- KAgTeCl6 (space group P312, trigonal): r²SCAN+rVV10 energy of formation -1.09 eV per atom
- Na5EuNbP4 (space group Cc, monoclinic): r²SCAN energy of formation -0.78 eV per atom